Formula & Symmetry & Method & Result \\
\hline
LaPtP & P2₁3, no. 198 & r2SCAN & mass density 9.37 g cm⁻³; ΔE vs. competing phases 74 meV per atom; cohesive energy E_c 5.81 eV per atom \\
Sr₂AuSi₃ & Fmmm, no. 69 & r2SCAN & mass density 5.36 g cm⁻³; ΔE vs. competing phases 6 meV per atom; cohesive energy E_c 4.19 eV per atom; DOS(E_F) 0.22 per eV per atom \\